Computed values

[DFT (PBEsol)] In5Bi (R32, no. 155): lattice constant a = 5.709 Å, lattice constant c = 17.04 Å